crystal; space group; case; functional; remark; result
isolated Co adatom at a close-packed step edge of Pd(100); -; -; RPBE; "the same calculation in r2SCAN+rVV10 missed its lab check on barriers; the slab's magnetism may be an artefact"; "upper-terrace diffusion barrier (hopping) 0.913 eV; Ea for hopping along the step foot 0.616 eV; hopping barrier for interlayer transport down the step, measured from the upper-edge site 1.089 eV; Ehrlich–Schwoebel barrier for hopping (step-descent saddle energy minus terrace saddle energy) 0.252 eV; step-descent barrier by exchange, from the upper step edge 0.347 eV; Ehrlich–Schwöbel barrier via atomic exchange (saddle-point energy at the step minus that on the terrace) -0.490 eV"
originally bare cubic-phase TaN(100) in which 7.8 N per nm² were replaced by 2 O apiece; -; in-plane supercell area: 0.77 nm2; r2SCAN+rVV10; "a rebuilt layer, which a real surface needn't reach; r2SCAN+rVV10's magnetism here may be an artefact; the slab may be too thin; the starting surface has a lower form"; "electronic work function 4.86 eV; Δφ vs. the unmodified surface 1.74 eV"
amorphous In-Ga-Zn-O (In:Ga:Zn = 1:4:1); -; O atom (bonded to 2 Ga and 1 Zn at 1.90 to 2.07 Å), pristine, quenched model 7; HSE06 on r2SCAN geometries; "such values missed their lab check; a learned potential made the glass"; ¹⁷O C_Q 3.98 MHz
NH₂/H-terminated Si(100)-(2×1) (one of each per dimer, all NH₂ on the same side of the dimer row); -; loss peak (mostly the scissor of NH2 bonded to Si) in the infrared difference spectrum (after less before, reacting groups only, field normal to the surface, 20 cm-1 line width) of the step N-H* + Hf(NEtMe)4 → N-Hf(NEtMe)3* + HNEtMe, slab model with a cell area of 1.2 nm²; r2SCAN+rVV10; the product may have lower forms; ω_harm 1569 1/cm
ZB Zn₀.₆₇Mg₀.₃₃O containing lanthanum dopants on 8.33% of cation sites and compensating cation vacancies at a site fraction of 4.17%; -; zero pressure, one Zn₂₆Mg₁₆La₄O₄₈ SQS; r2SCAN+rVV10; not checked against measurements; a lattice parameter 4.601 Å
reaction Ru(C6H6)(chd)* → Ru(cyclo[CH2CHCHCHCHCH])(C6H6)* + H* on Al-terminated RuAl(100) precovered with 14.9 Al per nm²; -; 1.61 nm² cell, chd: 1,3-cyclohexadiene; rev-vdW-DF2; "the barrier may be too high, as the path starts above the reactants' lowest state; the layer is metastable; the barrier may be too low, as DFT didn't follow the whole path"; "breaking C-H bond distance at the TS 1.56 Å; ν‡ (magnitude of the imaginary frequency, fixed slab) 673 1/cm; Q_ads^TS (Bader, net) -1.16 e; zero-point energy contribution to the forward activation barrier -0.14 eV"
4H-SiC; P63mc; B on Si's site next to Mg on Si's site, 4H polytype, charge 0, spin 3/2, on the quasi-cubic site of Si and the quasi-cubic site of Si, about C1 symmetry, nucleus: C with 1 B at 1.77 Å and 3 Si at 1.89 to 1.90 Å, 2.62 Å from the atom with the most spin; r2SCAN on HSE06 geometries; "the ground state is unsure; in a test radical the isotropic part was over 25% off the all-electron value"; "carbon-13 contact hyperfine coupling 20.3 MHz; ¹³C anisotropic hyperfine parameter b (A∥ = a + 2b) 3.42 MHz"
Al7BN8; Cm; Ag on Al's site, an ordered alloy, on the 4b site with 4 N neighbours at a mean 1.90 Å; DFT-HSE06; -; "shortest Ag–N bond length, q = +3 2.08 Å; off-centre displacement of the Ag atom at charge +3 0.49 Å; shortest Ag–N bond length, q = +2 2.09 Å; off-centre displacement of the Ag atom at charge +2 0.29 Å; shortest Ag–N bond length, q = 0 2.10 Å; off-centre displacement of the Ag atom at charge 0 0.23 Å"
solid Os2(C5H4Me)2(CO)4; -; molecular crystal, space group P21/c, Z = 2 in the primitive cell, hypothetical structure based on the Ru analogue; PBE0-D4//rev-vdW-DF2; "the same calculation in rev-vdW-DF2 missed its lab check on differences between like compounds; melting and decomposition are ignored; this method overstates metal-organics' vapor pressures, on average over tenfold"; "log10(p_vap/Pa) at 25 °C -6.3; log10(p_vap/Pa) at 175 °C 1.4; log10(p_vap/Pa) at 225 °C 2.9; log10(p_vap/Pa) at 275 °C 4.1; solid–vapour equilibrium temperature at 1 Torr 472 K"
Ruddlesden-Popper Sr5Zr4O13; -; stress-free, space group Cmc21, the ideal Ruddlesden-Popper cell's axes a ≤ b; DFT (LDA); not checked against measurements; "average M–X–M angle between connected octahedra 154.8 degrees; maximum lattice angle deviation from 90° 0.4 degrees"
hydroxylated monoclinic HfO2(-111), with 2.3 terminal OH and 2.3 bridging OH per nm², then modified (added HCl: 0.8 per nm²); -; recoil ejection of HfCl from the surface, kick along the outward normal to the group HfCl as a whole, which has 6 Hf-O bonds to the surface and whose Hf lies 2.41 Å below the highest atom, 1.31 nm² cell at 0 K, one trajectory after a recoil of 14.87 eV, the departing fragment being the kicked atoms with any ligands that hung on them, less any that have broken away; r2SCAN molecular dynamics; may be off, as the trajectory didn't conserve energy well; "vertical rise of the escaping fragment at 176.8 fs 3.51 Å; vertical rise of the escaping fragment at 229.3 fs 4.00 Å; vertical rise of the escaping fragment at 289.3 fs 4.50 Å; vertical rise of the escaping fragment at 361.3 fs 5.01 Å"
amorphous gallium-zinc oxide (5:1 Ga:Zn); -; "O atom (neighbours Ga at 1.87 Å (which has 4 O), Ga at 1.95 Å (5 O), Ga at 1.98 Å (4 O); 2.55 Å from the defect) at an O vacancy holding one H (charge -1; as H on metal; the missing O was bonded to 3 Ga; nearest metals Ga at 1.6 Å, Ga at 1.7 Å, Ga at 2.2 Å, Ga at 3.2 Å and Ga at 3.3 Å)"; LAK on r2SCAN geometries; "such values missed their lab check; a learned potential made the glass; metals trap two of the electrons"; "¹⁷O C_Q 5.36 MHz; EFG tensor asymmetry 0.71"
elementary step Al(CH₃)₃* → Al(CH₃)₂* + CH₃* over the Al termination of Al₃Ti(110) in the presence of preadsorbed fluorine (15.0 atoms/nm²); -; periodic surface cell of 1.4 square nanometres; harmonic transition-state theory on RPBE//rev-vdW-DF2; "the surface itself rearranges; the layer has a lower arrangement that the search missed; the saddle has no imaginary mode on a rigid slab; may include a further rebuilding of the surface; the saddle is mainly another motion than the bond's breaking"; "log10 k_fwd (s⁻¹) at 200 °C 0.6; log10 k_fwd (s⁻¹) at 300 °C 2.5; log10 k_fwd (s⁻¹) at 400 °C 3.8"
gaseous AlMe(nPr); -; name: methyl(propyl)aluminium; G0W0@ωB97X-D3(BJ)//ωB97X-D3(BJ); not checked against measurements; "ionization energy of occupied level 13, counted from the highest, degenerate levels grouped 21.8 eV; ionization energy of occupied level 14, counted from the highest, degenerate levels grouped 24.8 eV"
monoclinic zirconium dioxide; No. 14; Ru substituting for Zr (Ru_Zr), charge +2, spin 1, about C1 symmetry, nucleus: Ru with 7 O at 1.84 to 2.15 Å, part of the defect and with the most spin; DFT-HSE06; the ground state is unsure; "net spin within the atom's Voronoi cell 1.380 electrons; s-projected spin magnetization within the atom's PAW sphere 0.006 electrons; p-projected spin magnetization within the atom's PAW sphere 0.010 electrons; atomic d spin population ρd (PAW sphere) 1.345 electrons"
ordered Hf₀.₅Zr₀.₅O₂; No. 7; Ga substituting for Hf complexed with Ga substituting for Hf (Ga_Hf–Ga_Hf), polar orthorhombic phase, Hf and Zr in alternate (001) planes, charge -1, spin 1/2, about C1 symmetry, nucleus: Zr with 7 O at 2.03 to 2.29 Å, 2.19 Å from the atom with the most spin; DFT-HSE06; "this charge is never the stable one; the isotropic part is numerically unsure by about 3 MHz; the isotropic part lacks core polarization"; ⁹¹Zr isotropic hyperfine coupling constant 7.18 MHz
(101) surface of α-cristobalite SiO₂ bearing 2.4 trimethylsiloxy and 2.4 OH groups per square nanometer; -; "O atom (in a molecule with no bond to the surface; bonded to C; accepting an H bond from O) of intact adsorbed tBuCOOH, areal coverage of 0.61 per square nanometer"; r2SCAN on r2SCAN+rVV10 geometries; "one of several forms of this termination; at best metastable, as a reacted form is lower"; "net Bader charge of the oxygen atom in the ground state -1.21 e; Bader charge on O in the core-hole state, including the charge of the hole -0.69 e; ΔN_Bader of the adsorbate (core-hole state minus ground state, overestimates charge transfer) 0.09"
amorphous In-Ga-Zn-O (In:Ga:Zn = 1:3:6); -; "H atom (neighbours Ga at 1.74 Å (which has 3 O), Zn at 1.81 Å (3 O); nearest O at 2.72 and 2.82 Å) at an O vacancy holding one H (charge 0; as H on metal; the missing O was bonded to 2 Ga and 2 Zn; nearest metals Zn at 2.0 Å, Zn at 2.1 Å, Ga at 2.1 Å, Ga at 2.3 Å and Zn at 3.1 Å)"; DFT-r2SCAN; "a learned potential made the glass; this form is never the stable one in HSE06"; s-projected atomic spin population (PAW sphere) 0.013 electrons
solid Au3(C5HF6N2)3 (C5HF6N2 has SMILES FC(F)(F)c1cc(C(F)(F)F)[n-]n1); -; molecular crystal, space group P-1, 2 formula units per primitive cell; rev-vdW-DF2; -; "average gold–nitrogen bond length 2.006 Å; closest intermolecular F···H contact 2.36 Å; shortest intermolecular fluorine–fluorine contact distance 2.64 Å; closest intermolecular F···C contact 3.04 Å; shortest intermolecular gold–gold contact distance 3.89 Å"
gaseous TeMe(SH); -; name: methyl(sulfanyl)tellurium; G0W0@ωB97X-D3(BJ)//ωB97X-D3(BJ); not checked against measurements; "ionization energy of occupied level 2, counted from the highest, degenerate levels grouped 9.6 eV; ionization energy of occupied level 3, counted from the highest, degenerate levels grouped 11.1 eV; ionization energy of occupied level 4, counted from the highest, degenerate levels grouped 11.9 eV; ionization energy of occupied level 5, counted from the highest, degenerate levels grouped 14.0 eV; ionization energy of occupied level 6, counted from the highest, degenerate levels grouped 14.9 eV; ionization energy of occupied level 7, counted from the highest, degenerate levels grouped 18.5 eV"
zinc-blende aluminum arsenide; -; O substituting for As complexed with an Al-site vacancy (O_As–V_Al), charge -2, C3v symmetry, local vibrational mode: the 4th highest of 4, 2-fold degenerate, in a phonon gap; DFT-r2SCAN; its lab check passed, but had no case like this; isotopic shift in harmonic frequency when the defect's ¹⁶O is replaced by ¹⁸O -2.0 1/cm
amorphous gallium-zinc oxide (2:1 Ga:Zn); -; "O atom (bonded to 2 Ga and 1 Zn; 3.52 Å from the defect) at an O vacancy (charge +2; the missing O was bonded to 2 Ga and 1 Zn; nearest metals Ga at 2.0 Å, Ga at 2.3 Å, Zn at 2.5 Å, Ga at 3.1 Å and Ga at 3.4 Å)"; HSE06 on r2SCAN geometries; "such values missed their lab check; a learned potential made the glass; includes a lasting rearrangement of the glass"; ¹⁷O C_Q 4.79 MHz
initially bare diamond(100), with symmetric dimers (2×1), after adsorbing 4.0 HCl per nm²; -; reaction HCl(g) → HCl(surface, split or whole), in-plane supercell area: 1.01 nm2; RPBE//r2SCAN+rVV10; "r2SCAN+rVV10 missed its lab check on metals; r2SCAN+rVV10's magnetism here may be an artefact"; "mean energy of reaction for building up this coverage from zero -2.73 eV; interval-averaged reaction energy (coverage from 1.0/nm² to the current coverage) -2.74 eV"
shorted metal-ferroelectric-metal structure of Pca2_1 Hf₀.₅Zr₀.₅O₂(001) with W(110) as top and bottom electrodes; -; 8 cation planes thick, ordered alloy, bcc W strained to fit the film, abrupt single-domain model, polarization counted from cubic fluorite, with Hf in place of all the outermost cations at its top interface, at the bottom electrode; TASK on r2SCAN+rVV10 geometries; "the same calculation in r2SCAN+rVV10 missed its lab check; includes any change in the interface's bonding"; n-type Schottky barrier for P away from the electrode relative to P toward it -0.56 eV